Calculated properties

A carbon substitutional next to an antimony substitutional in Si (charge 0, spin 1/2, about C3v symmetry, nucleus: Si with 3 Si at 2.34 Å and 1 Sb at 2.57 Å, 4.32 Å from the atom with the most spin, mean of 3 alike) was studied in PBEsol on HSE06 geometries (remark: the isotropic part lacks core polarization), where its A_iso(²⁹Si) equals -5.71 MHz and its ²⁹Si dipolar hyperfine coupling T (A∥ = a_iso + 2T) equals -3.67 MHz.